unmodified rhenium (0001), ordered monolayer of the thiol C12H26S (R-SH → RS* + ½ H2, R = dodecyl), coverage 5.08 molecules nm⁻², 1 per surface cell by r2SCAN+rVV10 on rev-vdW-DF2 geometries (remark: this kind of calculation missed its lab check; such changes were mostly too negative) → work function shift relative to the uncoated surface -1.85 eV
rutile SnO2, clean (110) surface, ordered monolayer of the sulfonic acid C18H38O3S (R-SO3H → RSO3* + H*, R = octadecyl, H* on a surface anion), coverage 4.66 molecules nm⁻², 2 per surface cell by rev-vdW-DF2 (remark: this kind of calculation missed its lab check; sensitive to the slab's thickness; such changes were mostly too negative; not every molecule is bonded to the surface) → ΔWF upon coating (vacuum-level offset, band bending not included) -1.26 eV